Relaxed structures from a DFT study of Pt on Ge's site at the 90° Shockley partial in Ge (Fd-3m)

They can include metastable forms and reference structures, such as a clean host or a free molecule. Learned potentials proposed many of the starting structures, and made any amorphous part.

The defect in the dipole's cell (Ge575Pt, charge +1), relaxed in r2SCAN:
576
Lattice="19.6782 -19.7375 0.0104 21.9969 19.7375 -0.0297 0 0 16.0607" pbc="T T T"
Ge 22.794 -16.019 0.007
Ge 15.723 -13.582 0.024
Ge 22.688 -13.56 0.009
Ge 18.041 -12.749 0.017
Ge 24.969 -12.693 0.006
Ge 11.002 -10.297 0.022
Ge 18.014 -10.28 0.012
Ge 24.944 -10.248 0.003
Ge 20.336 -9.457 0.008
Ge 20.372 -6.992 0.008
Ge 27.271 -6.987 -0.006
Ge 15.731 -6.168 0.004
Ge 22.696 -6.167 0.003
Ge 29.579 -6.182 0.015
Ge 8.614 -6.14 0.008
Ge 15.835 -3.696 0.005
Ge 22.806 -3.703 0.005
Ge 29.62 -3.734 0.026
Ge 3.84 -2.88 0.017
Ge 18.207 -2.884 0.002
Ge 25.137 -2.878 -0.006
Ge 18.522 -0.43 0.01
Ge 1.149 0.409 0.021
Ge 20.855 0.414 -0.011
Ge 7.674 2.92 -0.007
Ge 21.147 2.869 0
Ge 14.357 3.02 0.016
Ge 30.602 3.592 0.042
Ge 23.493 3.699 -0.002
Ge 37.823 3.686 0.019
Ge 16.658 3.766 0.003
Ge 30.637 6.092 0.015
Ge 16.719 6.203 0.005
Ge 23.607 6.162 -0.002
Ge 32.984 6.932 0
Ge 19.024 7.007 -0.003
Ge 25.946 6.974 0.001
Ge 25.982 9.444 -0.004
Ge 12.157 9.463 -0.015
Ge 19.048 9.456 -0.002
Ge 14.458 10.259 0.02
Ge 21.354 10.274 -0.011
Ge 28.314 10.263 0.009
Ge 21.324 12.73 -0.017
Ge 28.292 12.741 -0.005
Ge 16.722 13.511 -0.017
Ge 23.627 13.559 -0.015
Ge 23.536 16.019 -0.02
Ge 18.903 16.825 -0.018
Ge 3.509 -0.415 0.075
Ge 7.955 0.45 0.07
Ge 35.514 2.815 0.099
Ge 14.434 12.693 0.054
Ge 31.933 -2.964 0.156
Ge 13.926 0.641 0.275
Ge 32.507 -0.621 0.696
Ge 11.606 0.65 1.305
Ge 34.84 -0.622 1.723
Ge 11.042 3.003 1.84
Ge 12.199 -6.085 1.944
Ge 12.236 -3.579 1.875
Ge 24.339 0.403 1.937
Ge 8.715 7.071 1.937
Ge 17.085 -16.886 2.021
Ge 19.366 -16.026 2.017
Ge 19.224 -13.572 2.02
Ge 26.123 -13.523 1.997
Ge 14.481 -12.826 2.032
Ge 21.528 -12.738 2.018
Ge 14.494 -10.321 2.018
Ge 21.496 -10.28 2.012
Ge 28.377 -10.243 1.981
Ge 16.83 -9.48 2.022
Ge 30.691 -9.487 2.001
Ge 9.831 -9.426 2.024
Ge 23.8 -9.442 2.012
Ge 30.686 -7.066 2.007
Ge 16.872 -6.996 2.024
Ge 23.832 -6.988 2.011
Ge 9.842 -6.92 2.011
Ge 19.215 -6.179 2.017
Ge 26.143 -6.168 2.003
Ge 5.041 -3.688 2.033
Ge 19.327 -3.708 2.022
Ge 26.238 -3.713 2.005
Ge 35.235 -3.02 2.015
Ge 21.675 -2.88 2.009
Ge 28.549 -2.906 2.04
Ge 7.362 -2.826 2.042
Ge 14.68 -2.819 1.988
Ge 21.967 -0.422 1.991
Ge 28.811 -0.446 1.957
Ge 17.491 0.421 2.039
Ge 39.414 0.392 1.977
Ge 4.269 2.886 2.01
Ge 17.716 2.88 2.015
Ge 24.649 2.859 1.993
Ge 27.038 3.648 1.988
Ge 20.037 3.703 2.01
Ge 6.513 3.77 1.978
Ge 13.271 3.899 1.997
Ge 34.132 6.041 2.013
Ge 27.121 6.13 1.997
Ge 20.144 6.163 2.006
Ge 13.297 6.306 2.009
Ge 29.48 6.926 2.04
Ge 15.607 7.037 2.013
Ge 22.464 6.99 2.004
Ge 29.503 9.43 2.014
Ge 15.611 9.466 2.023
Ge 22.502 9.453 2.003
Ge 17.905 10.281 2.005
Ge 24.823 10.277 2.002
Ge 17.871 12.727 2.002
Ge 24.801 12.744 1.998
Ge 20.166 13.538 1.992
Ge 27.12 13.58 2.002
Ge 20.075 15.984 1.975
Ge 22.351 16.834 1.986
Ge 22.05 19.295 1.988
Ge 32.976 -6.271 2.099
Ge 15.178 -0.386 2.085
Ge 4.678 0.433 2.086
Ge 31.671 2.781 2.132
Ge 32.963 -3.845 2.164
Ge 7.09 -0.354 2.195
Ge 34.132 3.515 2.171
Ge 31.098 0.368 2.419
Ge 11.743 -0.357 3.607
Ge 35.95 0.427 3.758
Ge 11.133 -2.766 3.91
Ge 38.255 -0.507 3.931
Ge 27.664 0.382 3.937
Ge 9.888 3.857 3.861
Ge 9.871 6.281 3.921
Ge 20.526 -16.861 4.028
Ge 22.802 -16.015 4.031
Ge 15.663 -13.707 4.021
Ge 22.688 -13.563 4.022
Ge 18.001 -12.815 4.024
Ge 24.976 -12.728 4.015
Ge 10.991 -10.282 4.028
Ge 17.994 -10.327 4.021
Ge 24.937 -10.282 4.014
Ge 20.322 -9.487 4.019
Ge 27.231 -9.462 3.996
Ge 13.328 -9.434 4.01
Ge 20.365 -7.016 4.019
Ge 27.236 -7.033 4.009
Ge 13.35 -6.929 3.987
Ge 29.547 -6.296 4.011
Ge 22.687 -6.177 4.016
Ge 8.683 -6.053 4.032
Ge 15.711 -6.136 4.027
Ge 29.573 -3.889 4.025
Ge 36.357 -3.77 4.039
Ge 15.789 -3.653 4.035
Ge 22.798 -3.715 4.013
Ge 8.674 -3.532 4.024
Ge 3.81 -2.89 4.031
Ge 18.183 -2.868 4.029
Ge 25.121 -2.888 4.007
Ge 3.486 -0.425 4.035
Ge 25.35 -0.429 3.984
Ge 1.161 0.412 4.01
Ge 20.872 0.413 4.033
Ge 28.134 2.819 4.039
Ge 14.292 2.909 3.981
Ge 21.161 2.87 4.014
Ge 7.623 3.019 4.013
Ge 37.77 3.504 3.977
Ge 16.604 3.711 4.017
Ge 23.507 3.696 4.003
Ge 16.697 6.166 4.019
Ge 23.619 6.165 4.007
Ge 19.007 6.983 4.012
Ge 25.962 6.98 4.003
Ge 32.975 6.956 4.015
Ge 12.159 7.075 4.014
Ge 19.038 9.437 4.009
Ge 12.153 9.496 4.019
Ge 26.002 9.46 4.005
Ge 14.467 10.25 4.039
Ge 21.343 10.264 4.011
Ge 28.339 10.297 4.014
Ge 21.314 12.722 4.007
Ge 28.34 12.793 4.006
Ge 16.727 13.522 4.023
Ge 23.617 13.546 4.005
Ge 23.515 16.003 3.998
Ge 18.947 16.796 3.992
Ge 18.5 -0.413 4.087
Ge 14.036 0.445 4.064
Pt 35.459 2.775 4.057
Ge 30.628 6.09 4.084
Ge 14.453 12.674 4.072
Ge 31.803 -2.989 4.18
Ge 30.563 3.584 4.16
Ge 8.053 0.63 4.299
Ge 31.247 -0.63 4.72
Ge 10.363 0.641 5.341
Ge 28.923 -0.633 5.751
Ge 34.943 -0.352 5.886
Ge 39.389 0.381 5.945
Ge 10.923 2.984 5.87
Ge 34.216 3.749 5.894
Ge 17.041 -16.899 6.03
Ge 19.338 -16.041 6.032
Ge 19.212 -13.583 6.032
Ge 26.122 -13.507 6.038
Ge 14.529 -12.77 6.019
Ge 21.519 -12.751 6.029
Ge 14.519 -10.284 6.009
Ge 21.485 -10.291 6.029
Ge 28.387 -10.249 5.999
Ge 16.85 -9.463 6.023
Ge 23.79 -9.461 6.02
Ge 9.829 -9.434 6.043
Ge 30.689 -9.448 6.034
Ge 16.887 -6.989 6.021
Ge 23.814 -7.01 6.024
Ge 30.689 -7.023 6.041
Ge 9.842 -6.932 6.038
Ge 19.228 -6.176 6.024
Ge 26.12 -6.202 6.015
Ge 12.192 -6.094 6.011
Ge 26.184 -3.764 6.02
Ge 5.023 -3.71 6.029
Ge 19.341 -3.712 6.023
Ge 12.224 -3.59 5.985
Ge 28.487 -3.012 6.006
Ge 21.687 -2.879 6.022
Ge 35.189 -2.862 5.995
Ge 7.324 -2.822 6.021
Ge 21.984 -0.424 6.034
Ge 24.317 0.419 6.014
Ge 4.275 2.899 6.03
Ge 17.702 2.872 6.028
Ge 24.623 2.875 6.025
Ge 13.232 3.745 5.997
Ge 20.033 3.696 6.019
Ge 26.989 3.689 6.026
Ge 6.525 3.794 6.043
Ge 13.265 6.191 6.006
Ge 20.141 6.159 6.02
Ge 27.101 6.159 6.024
Ge 34.177 6.199 6.039
Ge 15.573 6.992 6.028
Ge 22.466 6.98 6.016
Ge 8.732 7.053 5.956
Ge 15.594 9.433 6.044
Ge 22.501 9.443 6.017
Ge 29.492 9.458 6.033
Ge 17.897 10.247 6.019
Ge 24.823 10.263 6.015
Ge 17.875 12.691 6.015
Ge 24.795 12.73 6.011
Ge 20.161 13.541 6.018
Ge 27.112 13.561 6.013
Ge 20.078 15.995 6.019
Ge 22.358 16.839 6.01
Ge 22.066 19.305 5.989
Ge 32.991 -6.243 6.082
Ge 32.976 -3.812 6.133
Ge 14.635 -2.818 6.068
Ge 6.809 -0.383 6.129
Ge 4.507 0.43 6.069
Ge 17.32 0.426 6.096
Ge 29.452 6.971 6.057
Ge 14.895 -0.349 6.203
Ge 31.938 2.835 6.154
Ge 32.639 0.435 6.409
Ge 10.232 -0.389 7.62
Ge 10.857 -2.803 7.917
Ge 27.943 0.348 7.853
Ge 36.052 0.407 7.907
Ge 35.501 2.843 7.932
Ge 9.891 3.845 7.911
Ge 20.508 -16.863 8.047
Ge 22.79 -16.019 8.044
Ge 15.724 -13.575 8.033
Ge 22.688 -13.56 8.039
Ge 18.043 -12.746 8.04
Ge 24.969 -12.693 8.034
Ge 18.015 -10.277 8.038
Ge 24.944 -10.248 8.032
Ge 13.341 -9.465 8.023
Ge 20.337 -9.456 8.036
Ge 27.247 -9.429 8.006
Ge 13.378 -6.974 8
Ge 20.372 -6.991 8.038
Ge 27.271 -6.987 8.023
Ge 15.731 -6.167 8.031
Ge 22.696 -6.166 8.033
Ge 29.579 -6.182 8.043
Ge 8.614 -6.14 8.044
Ge 36.32 -3.774 7.989
Ge 8.533 -3.664 8.031
Ge 15.835 -3.695 8.033
Ge 22.805 -3.702 8.035
Ge 18.207 -2.884 8.032
Ge 25.137 -2.877 8.025
Ge 18.521 -0.429 8.039
Ge 25.519 -0.431 7.959
Ge 38.35 -0.441 7.977
Ge 20.854 0.414 8.02
Ge 28.182 2.818 7.997
Ge 7.675 2.92 8.026
Ge 21.147 2.869 8.032
Ge 14.358 3.02 8.046
Ge 23.491 3.699 8.033
Ge 37.817 3.695 7.998
Ge 16.659 3.766 8.033
Ge 16.719 6.203 8.036
Ge 23.606 6.162 8.031
Ge 9.864 6.267 7.965
Ge 12.163 7.043 8.007
Ge 19.025 7.006 8.028
Ge 25.946 6.975 8.034
Ge 32.965 6.966 8.048
Ge 25.982 9.445 8.031
Ge 12.158 9.465 8.014
Ge 19.048 9.455 8.031
Ge 14.458 10.264 8.049
Ge 21.354 10.274 8.026
Ge 28.313 10.264 8.043
Ge 21.323 12.731 8.025
Ge 28.292 12.742 8.029
Ge 16.72 13.523 8.004
Ge 23.627 13.559 8.022
Ge 23.535 16.02 8.02
Ge 18.901 16.829 8.011
Ge 10.994 -10.275 8.06
Ge 29.62 -3.736 8.051
Ge 3.84 -2.879 8.053
Ge 3.506 -0.415 8.116
Ge 1.145 0.409 8.066
Ge 7.955 0.45 8.102
Ge 30.58 3.598 8.09
Ge 30.628 6.1 8.054
Ge 14.435 12.699 8.082
Ge 31.931 -2.964 8.173
Ge 13.927 0.641 8.305
Ge 32.497 -0.618 8.685
Ge 11.607 0.65 9.335
Ge 34.804 -0.613 9.733
Ge 12.238 -3.581 9.905
Ge 11.044 3.003 9.87
Ge 17.028 -16.862 10.041
Ge 19.329 -16.022 10.047
Ge 19.225 -13.562 10.046
Ge 26.12 -13.523 10.028
Ge 14.499 -12.803 10.045
Ge 21.529 -12.736 10.044
Ge 14.498 -10.306 10.04
Ge 21.498 -10.276 10.041
Ge 28.376 -10.242 10.011
Ge 16.836 -9.471 10.049
Ge 30.69 -9.486 10.03
Ge 23.801 -9.44 10.041
Ge 30.685 -7.066 10.036
Ge 23.834 -6.986 10.04
Ge 9.843 -6.919 10.05
Ge 19.218 -6.175 10.047
Ge 26.144 -6.167 10.031
Ge 12.201 -6.087 9.975
Ge 26.241 -3.712 10.034
Ge 35.229 -3.004 10.026
Ge 21.676 -2.878 10.04
Ge 14.681 -2.82 10.018
Ge 21.966 -0.421 10.021
Ge 28.814 -0.444 9.988
Ge 24.337 0.404 9.968
Ge 39.371 0.414 10.01
Ge 4.266 2.887 10.046
Ge 17.715 2.879 10.045
Ge 24.647 2.859 10.03
Ge 34.161 3.537 9.998
Ge 27.036 3.648 10.029
Ge 20.035 3.703 10.041
Ge 6.511 3.772 10.01
Ge 13.273 3.9 10.027
Ge 27.119 6.13 10.033
Ge 34.149 6.057 10.025
Ge 20.143 6.162 10.038
Ge 13.297 6.307 10.04
Ge 15.607 7.04 10.043
Ge 22.462 6.99 10.037
Ge 8.714 7.072 9.966
Ge 22.501 9.453 10.037
Ge 17.902 10.288 10.034
Ge 24.822 10.278 10.035
Ge 17.864 12.736 10.029
Ge 24.8 12.745 10.033
Ge 20.157 13.553 10.029
Ge 27.12 13.581 10.036
Ge 20.055 16.004 10.019
Ge 22.336 16.844 10.02
Ge 22.021 19.307 10.03
Ge 9.831 -9.425 10.069
Ge 16.874 -6.99 10.052
Ge 32.973 -6.265 10.127
Ge 5.04 -3.687 10.067
Ge 19.328 -3.706 10.052
Ge 28.555 -2.906 10.068
Ge 7.362 -2.825 10.076
Ge 15.179 -0.387 10.115
Ge 4.679 0.435 10.12
Ge 17.492 0.421 10.069
Ge 31.701 2.776 10.144
Ge 29.477 6.929 10.077
Ge 29.503 9.433 10.05
Ge 15.609 9.469 10.053
Ge 32.961 -3.839 10.184
Ge 7.091 -0.353 10.228
Ge 31.11 0.363 10.434
Ge 11.745 -0.358 11.637
Ge 35.765 0.359 11.847
Ge 11.136 -2.767 11.941
Ge 9.891 3.858 11.89
Ge 24.973 -12.728 12.046
Ge 24.936 -10.282 12.044
Ge 20.338 -9.464 12.049
Ge 27.229 -9.463 12.027
Ge 13.334 -9.436 12.042
Ge 20.375 -7 12.049
Ge 27.235 -7.034 12.038
Ge 13.352 -6.93 12.018
Ge 29.546 -6.3 12.041
Ge 22.695 -6.168 12.046
Ge 22.805 -3.709 12.043
Ge 25.127 -2.885 12.037
Ge 25.353 -0.426 12.014
Ge 38.179 -0.438 11.962
Ge 1.152 0.422 12.039
Ge 27.666 0.383 11.966
Ge 35.481 2.826 12.008
Ge 14.293 2.908 12.011
Ge 21.158 2.869 12.046
Ge 7.625 3.02 12.043
Ge 16.604 3.712 12.047
Ge 23.504 3.695 12.035
Ge 37.804 3.681 12.019
Ge 16.696 6.167 12.049
Ge 23.617 6.163 12.038
Ge 9.87 6.282 11.951
Ge 19.005 6.986 12.041
Ge 25.959 6.98 12.035
Ge 12.158 7.077 12.043
Ge 19.035 9.441 12.038
Ge 12.151 9.496 12.05
Ge 26.001 9.46 12.036
Ge 21.34 10.267 12.041
Ge 28.338 10.298 12.047
Ge 21.309 12.726 12.037
Ge 28.341 12.794 12.037
Ge 16.72 13.531 12.049
Ge 23.612 13.552 12.035
Ge 23.506 16.011 12.028
Ge 18.906 16.847 12.024
Ge 20.502 -16.854 12.058
Ge 22.786 -16.012 12.059
Ge 15.718 -13.587 12.052
Ge 22.684 -13.559 12.052
Ge 18.04 -12.757 12.053
Ge 11.004 -10.304 12.063
Ge 18.017 -10.288 12.052
Ge 8.684 -6.051 12.066
Ge 15.713 -6.137 12.058
Ge 29.575 -3.894 12.054
Ge 36.335 -3.763 12.064
Ge 15.79 -3.654 12.066
Ge 8.676 -3.531 12.056
Ge 3.805 -2.887 12.061
Ge 18.183 -2.868 12.06
Ge 3.48 -0.422 12.066
Ge 18.5 -0.413 12.118
Ge 14.037 0.445 12.094
Ge 20.871 0.412 12.064
Ge 28.159 2.816 12.069
Ge 30.637 6.084 12.114
Ge 32.992 6.921 12.051
Ge 14.465 10.253 12.069
Ge 14.447 12.677 12.101
Ge 31.805 -2.995 12.21
Ge 30.605 3.58 12.188
Ge 8.057 0.632 12.329
Ge 31.245 -0.641 12.745
Ge 10.365 0.641 13.37
Ge 28.921 -0.638 13.777
Ge 10.924 2.985 13.899
Ge 14.523 -10.272 14.049
Ge 28.383 -10.253 14.03
Ge 26.121 -6.203 14.046
Ge 12.195 -6.097 14.043
Ge 12.225 -3.592 14.016
Ge 28.491 -3.017 14.037
Ge 7.324 -2.819 14.049
Ge 34.898 -0.437 13.978
Ge 24.319 0.419 14.044
Ge 39.355 0.404 13.97
Ge 13.233 3.745 14.027
Ge 20.03 3.696 14.049
Ge 13.265 6.192 14.036
Ge 20.139 6.16 14.049
Ge 22.464 6.979 14.045
Ge 8.729 7.051 13.986
Ge 22.5 9.442 14.044
Ge 17.894 10.251 14.048
Ge 24.821 10.264 14.044
Ge 17.869 12.696 14.043
Ge 24.794 12.732 14.038
Ge 20.153 13.552 14.041
Ge 27.112 13.562 14.041
Ge 20.062 16.011 14.035
Ge 22.345 16.848 14.037
Ge 22.044 19.316 14.01
Ge 17.006 -16.872 14.069
Ge 19.313 -16.036 14.068
Ge 19.214 -13.573 14.067
Ge 26.119 -13.507 14.068
Ge 14.549 -12.752 14.067
Ge 21.52 -12.747 14.063
Ge 21.487 -10.287 14.061
Ge 16.856 -9.455 14.058
Ge 23.791 -9.459 14.052
Ge 30.684 -9.455 14.066
Ge 9.836 -9.445 14.071
Ge 16.889 -6.984 14.054
Ge 23.815 -7.009 14.055
Ge 30.681 -7.033 14.073
Ge 9.845 -6.938 14.067
Ge 32.98 -6.255 14.116
Ge 19.23 -6.172 14.055
Ge 26.187 -3.765 14.051
Ge 5.023 -3.709 14.056
Ge 19.343 -3.709 14.055
Ge 21.689 -2.878 14.052
Ge 35.176 -2.908 14.052
Ge 14.636 -2.82 14.099
Ge 21.985 -0.424 14.064
Ge 4.51 0.432 14.094
Ge 17.319 0.426 14.127
Ge 4.274 2.901 14.052
Ge 17.701 2.872 14.059
Ge 24.628 2.873 14.052
Ge 26.998 3.686 14.05
Ge 34.31 3.667 14.096
Ge 6.523 3.795 14.069
Ge 34.223 6.141 14.059
Ge 27.104 6.156 14.052
Ge 15.572 6.993 14.057
Ge 29.456 6.967 14.085
Ge 15.592 9.434 14.072
Ge 29.495 9.454 14.061
Ge 32.958 -3.832 14.172
Ge 6.811 -0.381 14.155
Ge 14.894 -0.35 14.234
Ge 31.984 2.808 14.181
Ge 32.617 0.396 14.469
Ge 10.232 -0.389 15.649
Ge 10.857 -2.803 15.946
Ge 27.946 0.345 15.88
Ge 36.061 0.391 15.947
Ge 9.89 3.844 15.94
Ge 27.247 -9.429 16.038
Ge 13.377 -6.975 16.035
Ge 36.326 -3.789 16.034
Ge 25.521 -0.433 15.988
Ge 38.359 -0.446 16.016
Ge 28.194 2.814 16.018
Ge 9.863 6.266 15.995
Ge 12.162 7.041 16.038
Ge 20.516 -16.863 16.066
Ge 13.341 -9.467 16.061
Ge 8.533 -3.664 16.057
